Simulation summary

According to r²SCAN on HSE06 geometries, a magnesium dopant on a boron site paired with an oxygen dopant on a nitrogen site in h-boron nitride (P63/mmc) (at the measured lattice, charge -1, spin 1/2, about Cs symmetry, nucleus: B with 3 N at 1.48 to 1.51 Å, with the most spin) has a boron-11 quadrupole coupling constant (QCC) of 0.91 MHz and a spin-up minus spin-down electron count in the atom's Voronoi cell of 0.412 electrons.